Calculated properties

Ca2Pt4Ge3As (P-4m2, no. 115); r²SCAN; plasma frequency: 4.61 eV; rms Fermi velocity: 6.11 ×10⁵ m/s; resistivity times mean free path: 14.9 ×10⁻¹⁶ Ω m²; lowest plasma frequency: 2.54 eV; highest plasma frequency: 5.36 eV; resistivity times mean free path along best axis: 10.8 ×10⁻¹⁶ Ω m²